Calculated properties

RPBE-D3(0) on r2SCAN+rVV10 geometries predicts that one HCl molecule on free-standing monolayer h-BN with a triangular 16-atom hole (ten B and six N) whose 12 rim atoms are replaced by O (the relaxed defect's two sides differ, and one is called the upper) (remark: r2SCAN+rVV10 missed its lab check on the few such cases measured) has an upper-side physisorption energy E_ads, negative for binding of -0.310 eV. RPBE on rescaled rev-vdW-DF2 geometries gives the phosphorus atom adsorbed on the Si termination of Mo3Si(110) (1.5 P atoms/nm², most stable site) (remark: the same calculation in rev-vdW-DF2 missed its lab check on pure metals) an adsorption energy of P relative to gas-phase PH3 − 3/2 H2 (negative = exothermic) of -0.95 eV.